* Mg7V (I4/mmm, no. 139), (110)-plane biaxial strain: -1.2%: LAK density of states within about 0.4 eV of the Fermi level 0.422 states/eV per atom, largest spin moment on one atom 2.775 μB
* LiScN2Cl2 (P21/c, no. 14): GGA-PBE density of states within about 0.4 eV of the Fermi level 0.362 states/eV per atom
* Nb3CN2 (C2/m), +3.6% uniaxial strain along [001]: GGA-PBE density of states within about 0.4 eV of the Fermi level 0.405 states/eV per atom, energy relative to the unstrained cell 15.19 meV/atom, uniaxial stress, positive in tension 11.93 GPa
* V2TaNbO8 (Imm2, no. 44): GGA-PBE density of states within about 0.4 eV of the Fermi level 0.375 states/eV per atom, spin polarisation near the Fermi level 93.33 %, largest spin moment on one atom 1.741 μB